DFT results

V5Pd (C2/m) by PET-OMAD-S (machine-learned potential) → bulk modulus 188 GPa
NbRu2RhAl2 (P4mm) by PET-OMat-S (machine-learned potential) → bulk modulus 197 GPa